Compound	Space group	System	Theory	Remark	⁷⁵As NQCC [MHz]	Spin density integrated over the atom's Voronoi cell [electrons]
zinc-blende AsGa	F4̄3m	N_As–Ga_As complex, charge 0, spin 1, about Cs symmetry, nucleus: As with 4 Ga at 2.45 to 2.47 Å, 4.02 Å from the atom with the most spin, mean of 2 alike, the higher in isotropic coupling's size of 2 such	r2SCAN on HSE06 geometries	the ground state is unsure	20.8	0.052